Crystal & System & Functional & Remark & Result \\
\hline
the reaction N2H4* → NH2NH* + H* on Mo(110) precovered with 7.1 NH per nm² & 1.12 nm² cell & rev-vdW-DF2 & this method missed its lab check on clean surfaces' barriers; the layer has a lower arrangement that the search missed; the layer rearranges into a higher form than its reference, and a lower one may exist; the search may have missed a lower arrangement of the layer & activation barrier relative to the adsorbed reactant 0.60 eV; change in transition-state energy from the clean surface, with both energies relative to the gas 0.70 eV \\
reaction Ru(C6H6)(chd)* → Ru(C6H6)* + chd* on Ru(0001) precovered with 7.5 O per nm² & 1.59 nm² cell, chd: 1,3-cyclohexadiene & RPBE//rev-vdW-DF2 & the reactant is unbound in this method, so this means little & activation barrier relative to the adsorbed reactant 3.74 eV \\